r²SCAN run on Ti substituting for Al at the Σ5 (210)[001] symmetric tilt grain boundary in NiAl with the CsCl structure, lowest-energy site, one solute atom per 0.73 nm² finished: shortest Ti-Ni distance from the solute = 2.46 Å, shortest Ti-Al distance from the solute = 2.88 Å, Bader charge of the Ti solute = 1.38 e, Voronoi volume of the Ti solute = 14.0 Å³